{"compound": "monolayer of MoS2, then modified (S replaced by 2 O: 5.7 per nm²)", "system": "recoil ejection of Mo from the surface, Mo given momentum along the outward surface normal, 3 Mo-S and 3 Mo-O bonds to the rest of the surface, Δz = 3.67 Å below the highest atom, 1.40 nm² cell, 0 K", "method": "r²SCAN", "mean length of its Mo–S bonds with the surface prior to the kick [Å]": 2.40, "mean length of its Mo–O bonds with the surface prior to the kick [Å]": 2.12, "pre-kick Bader charge of the kicked Mo [e]": 1.47, "mean Bader charge on the bonded O neighbors before the kick [e]": -0.91, "mean Bader charge on the bonded S neighbors before the kick [e]": -0.53}